Computed values

HfNI3 adsorbed on Hf/N-terminated HfN(100) by rev-vdW-DF2 (remark: this method missed its lab check) => formation energy relative to Hf(s), HI(g), NH3(g) and H2(g) -8.30 eV
HfZrO4 [P2_1, #4], Ba on the Zr site (Ba_{Zr}), ordered alloy, under the most favorable growth conditions for the defect, Δμ_Ba = -5.74 eV and Δμ_Zr = -9.04 eV relative to the elemental phases by r2SCAN with HSE06 band edges + a polaron self-interaction correction (remark: not converged with the cell's size; not checked against measurements) => charge-state -1 formation energy (EF at the VB maximum) 6.64 eV
the aqueous cleavage of the Si-H bond of Si(SiH3)F2-H (a cluster model of silicon) by F⁻ with NH4⁺, 3 further explicit waters, etchant at 1 mol/L, its parts already together, associative path by ωB97M-V/SMD//B3LYP-D4 (remark: this method missed its lab check) => largest free energy barrier at 25 °C measured from the reactants or any preceding on- or off-pathway minimum 89.6 kJ/mol, log10 of the pseudo-first-order Eyring rate constant per bond in s⁻¹ at 25 °C and 1 mol/L preassociated etchant -2.9
clean (10-10) face of GaN, reaction SiH2Cl2(g) → SiH2Cl* + Cl* (dissociative adsorption; SiH2Cl goes to the Ga atom and Cl to the N atom) at two top atoms that face each other across a trough (bare Ga and bare N), periodic surface cell, 1.32 nm² by ωB97M-V//r2SCAN+rVV10 (remark: r2SCAN+rVV10 missed its lab check on barriers; a lower path may exist) => Ea (relative to the adsorbed state) 3.21 eV, ETS relative to separated reactants 2.41 eV, activation energy for the back reaction 1.38 eV, overall kinetic barrier (largest cumulative energy climb between any state and a later one) 3.21 eV
TiC [Fm-3m, #225], He trapped at a vacancy of Ti, He in V_Ti (5 Ti, 14 C nearby), displaced host C, solution energy with vacancy formation, μ_He = He gas, μ_Ti = elemental Ti by RPBE on rescaled r2SCAN geometries (remark: not checked against measurements) => dissolution energy neglecting zero-point vibrations 7.07 eV, energy of dissolution (r2SCAN ZPVE included) 7.13 eV
CHCCHCHO* fragmentation step giving CCHCHO* + CH* on an Pt(111) slab by r2SCAN+rVV10//rev-vdW-DF2 (remark: not checked against measurements) => reaction energy E_rxn, non-interacting separate adsorbates -0.81 eV
gas-phase protolysis RuCp2 + PH3 → Ru(PH2)Cp + CpH by ωB97M-V//ωB97X-D3(BJ) => Eckart tunneling correction factor for the highest transition state at 100 °C 1, Eckart tunneling correction factor for the highest transition state at 200 °C 1, Eckart tunneling correction factor for the highest transition state at 300 °C 1, Eckart tunneling correction factor for the highest transition state at 400 °C 1
PtAl2 [Fm-3m, #225], O interstitial defect (O_{i}), lowest-energy site, O referenced to H2O with H2 as by-product by r2SCAN+rVV10 on rescaled r2SCAN geometries (remark: not checked against measurements; the lowest interstitial has a host atom off its site, which may take a high barrier to reach; in the undisturbed crystal it would dissolve less, bind to vacancies more strongly and perhaps move faster) => dissolution energy neglecting zero-point vibrations 0.04 eV, energy of dissolution (r2SCAN ZPVE included) -0.20 eV
amorphous InGaZnO_x (In/Ga/Zn molar ratio 1/1/2), O atom (neighbours Zn at 1.99 Å (which has 5 O), In at 2.15 Å (6 O), In at 2.16 Å (5 O); 3.19 Å from the defect) at an O vacancy with one H 3.6 Å away (charge 0; as H on metal; the missing O was bonded to 1 In, 1 Ga and 2 Zn; the metals nearest to the vacant site are In at 2.0 Å, In at 2.0 Å, Zn at 2.1 Å, Ga at 2.6 Å and Zn at 3.3 Å) by LAK on r2SCAN geometries (remark: a learned potential made the glass; it may ionize in a larger cell; this form is never the stable one in HSE06) => site-projected s spin magnetisation (PAW sphere) 0.005 electrons, atomic p spin population (PAW sphere) 0.040 electrons
reaction Si(CH3)(CHCH2)* → SiCHCH2* + CH3* on Al/Cu-terminated θ-CuAl2(101) by harmonic transition-state theory on rev-vdW-DF2 (remark: this method missed its lab check on barriers) => log10 of the reverse rate constant in s⁻¹ at 300 °C, per site at unit coverages 3.4
bare monoclinic HfO2(-111), one impact of a neutral 50 eV Ar atom, incident at 55° from the normal, on a line that passes 1.49 Å from O 0.6 Å below the top and 0.70 Å from Hf 0.9 Å below the top, slab at 0 K, depths below the host's highest atom, negative above it by r2SCAN molecular dynamics (remark: one trajectory, not a mean) => distance from the impinging particle to its closest neighbor after 25.9 fs of simulation time 2.77 Å, distance from the impinging particle to its closest neighbor after 30.1 fs of simulation time 2.38 Å, distance from the impinging particle to its closest neighbor after 43.5 fs of simulation time 1.97 Å, distance from the impinging particle to its closest neighbor after 48.8 fs of simulation time 1.57 Å, distance from the impinging particle to its closest neighbor after 55.7 fs of simulation time 1.57 Å, distance from the impinging particle to its closest neighbor after 84.2 fs of simulation time 2.65 Å
bare (110) facet of GaP, etch step (*P)2(*PCl)GaCl → the surface without it + GaCl(g) (GaCl leaving; once the site has reacted with 1 Cl2), 1.25 nm^2 surface supercell by HSE06-D3(BJ)//r2SCAN+rVV10 (remark: not checked against measurements) => ΔE to the separated products 3.36 eV, ΔE_des of the gaseous product 1.38 eV
dissociation of adsorbed CHCHNH2 into adsorbed CHCHNH and H on the Co/Si-terminated CoSi2(110) surface by harmonic transition-state theory on r2SCAN+rVV10//rev-vdW-DF2 (remark: the same calculation in rev-vdW-DF2 missed its lab check on barriers) => lg(k_fwd/s⁻¹) at 200 °C 3.7, lg(k_fwd/s⁻¹) at 300 °C 5.4, lg(k_fwd/s⁻¹) at 400 °C 6.7, log10 of the reverse rate constant in s⁻¹ at 300 °C, per site at unit coverages -1.3
Ta(NMe2)5 adsorbed on hydroxylated hexagonal La2O3(0001), with 10.0 OH per nm², non-dissociative adsorption, θ = 0.83 nm⁻² by r2SCAN+rVV10 (remark: one of several forms of this termination; the surface is metastable, as it has a lower form; a bond of the surface opens) => shortest bond from adsorbate Ta to surface O 2.14 Å, minimum H-bond length, surface O-H···N (H···acceptor distance) 2.03 Å, largest change in Ta-N bond length on adsorption 0.109 Å, largest change in C-N bond length on adsorption -0.024 Å, largest change in C-H bond length on adsorption 0.021 Å
amorphous InGaZnO_x (In/Ga/Zn molar ratio 2/3/1), In atom (with a share of the trapped electrons; neighbours O at 2.14, 2.17 and 2.30 Å; nearest metal Zn at 2.74 Å; 1.99 Å from the defect) at an O vacancy with one H 3.0 Å away (charge -1; as H on metal; the missing O was bonded to 2 Ga and 1 Zn; the metals nearest to the vacant site are Zn at 1.8 Å, In at 2.0 Å, In at 2.5 Å, Ga at 3.3 Å and Ga at 3.5 Å) by r2SCAN (remark: a learned potential made the glass; metals trap two of the electrons, and in HSE06 such forms are almost never as stable as charge +1; includes a lasting rearrangement of the glass) => excess s-electron population in the atomic sphere over that of the same atom in the absence of the defect 0.20
zinc-blende GaAs [F-43m], Be on Ga's site next to a vacancy of Ga, net spin 3 μB at charge -1 and 2 μB at charge -2, in a metastable form at charge -1 by DD-r2SCAN (remark: the spin is unsure; the pair isn't bound at some charges; such values missed their lab check) => vertical emission energy for radiative electron capture at charge state -1 0.75 eV, vertical optical ionization energy, hole to the valence band, initial charge state -1 0.59 eV